[LMBJ] MgLa2GeO6 in R-3, C substituting for O, 8.33% C: cell spin magnetic moment = 2 μ_B, largest on-site spin moment = 0.802 μ_B
[PET-OMat-S (machine-learned potential)] CuNi2Au3Ag3In6 in R3, No. 146: average volume per atom = 19.8 Å3/atom
[DFT-LDA] HfCo2 in Fd-3m, No. 227, Mo-for-Co substitution, 1 in 16 (remark: doubtful: it includes the strain energy of another functional's geometry): substitution energy = 0.71 eV
[GW (G₀W₀@r2SCAN)] CaYO2Cl in C2/m, No. 12, S-for-Cl substitution, 1 in 6: calculated maximum bandgap in the neighbourhood of the Fermi energy = 3.519 eV, calculated E_LUMO − E_HOMO = 2.065 eV
[HSE06 hybrid DFT] NaLa2TlSeS3 in Pm, No. 6: formation energy from the elements = -1.81 eV per atom
[HSE06 hybrid DFT] In3AlSb4 in R3m, No. 160, Cd-for-In substitution (site 3 of 3), 16.7% Cd: calculated E_LUMO − E_HOMO = 0.000 eV
[DFT (PBEsol)] CaMgAuIn, film, in (110) orientation,, about 12 Å thick (on the ordered crystal's own axes), with Al for the outermost In: vacuum work function = 3.88 eV
[HSEsol] Sc3BiTe2 in I4/mmm, (110) surface, 8.8 Å film (remark: doubtful: it includes the strain energy of another functional's geometry): surface energy = 0.47 J m⁻²
[PET-MAD-S 1.6 (machine-learned potential)] Zr3Pd2Al in P4/mmm, No. 123 (remark: doubtful: it relaxed to a cell whose proportions differ from the given one's by over 8%): polycrystalline shear modulus in the Voigt-Reuss-Hill approximation = 27.91 GPa, Hill Young's modulus EH = 77.47 GPa, elastic stiffness coefficient c11 = 122.2 GPa, elastic stiffness coefficient c12 = 101.4 GPa, elastic stiffness coefficient c13 = 114.9 GPa, elastic stiffness coefficient c33 = 156.8 GPa
[HISS] B2 CoGa in Pm-3m, Hg substituting for Ga, 1 in 16: density of states within about 0.4 eV of the Fermi energy = 0.236 states/eV per atom
[r2SCAN+D3(BJ)] Pd2PtNiS8 in C2/m, No. 12: average volume per atom = 18.9 Å3/atom
[DFT (PBEsol)] BaRh2Ge2 (101) surface in I4/mmm, No. 139, 7.9 Å film: surface energy = 1.30 J m⁻²